DFT results

crystal & symmetry & case & theory & remark & result \\
\hline
LiGe & I4$_1$/amd & Si$_\text{Ge}$ defect (site 1 of 2), x_Si = 16.7% & optB88-vdW & - & density of states within about 0.4 eV of the Fermi level 0.227 states/eV per atom \\
(100) La$_4$BiSb surface & I4mm & 9.4 Å slab & DFT-r2SCAN & doubtful: it includes the strain energy of another functional's geometry & surface energy 0.8 J/m2 \\
Al3In & I4/mmm & - & DFT-PBEsol & - & density of states within about 0.4 eV of the Fermi level 0.421 states/eV per atom \\
HfSSe & P2/m & free-standing 2D crystal, 2-layer slab & PBE+D3(BJ) & - & ionization potential 5.7 eV \\
(11-20) TiAs surface & P6$_3$/mmc & 9.1 Å slab & r²SCAN+rVV10 & - & calculated band gap 0.0 eV \\
TaNb$_3$N$_4$ & P-6m2 & - & MS2 & - & density of states within about 0.4 eV of the Fermi level 0.179 states/eV per atom \\
RuCo$_2$IrSi$_8$ & Cmmm & - & revPBE & - & calculated band gap 0.0 eV \\
GeSi2N4 & Imma & - & PBEsol0 & - & calculated widest gap near the Fermi level 3.863 eV; calculated gap between filled and empty levels 3.863 eV \\